Simulation summary

Within r2SCAN+D4, NaAg₂Al₃O₆ in C2/m, monoclinic (remark: doubtful: the cell and its end members may not have kept one structure) is found to have an energy of mixing from NaAlO2 and AgAlO2 in the R-3m structure of 35.51 meV/atom.